crystal, symmetry, system, functional, remark, result
Sn4GeS5Se5, No. 156, -, PET-OMat-S+D3(BJ) (machine-learned potential), -, Hill-averaged shear modulus GH 18.09 GPa; aggregate Young's modulus Y (VRH) 46.52 GPa; elastic stiffness constant C11 113.0 GPa; elastic stiffness constant C12 39.71 GPa; elastic stiffness constant C13 17.49 GPa; elastic stiffness constant C33 29.35 GPa
ordered TlCl0.5I0.5, No. 38, -1.5% uniaxial strain along [100], GLLB-SC, -, hole conductivity effective mass (directional harmonic mean) 0.366 m_0
CsCl-type IrAl, -, at 1.5 GPa, revTPSS, doubtful, D(E) averaged from about 0.2 eV below to about 0.2 eV above EF 0.245 states/eV per atom
RbLiCu2Br6, No. 119, at 1.5 GPa, r2SCAN+D3(BJ), -, D(E) averaged from about 0.2 eV below to about 0.2 eV above EF 0.203 states/eV per atom